{"formula": "WHf2O6", "sg": "C2", "xc": "HSE06", "calculated Eg [eV]": 1.97}
{"formula": "C5H6N2O4", "sg": "P-1", "case": "ε_biax = +1% in the (010) plane", "xc": "r2SCAN+D3(BJ)", "E_strain [meV/atom]": 0.080, "mean in-plane stress σ∥ (positive = tensile) [GPa]": 0.204}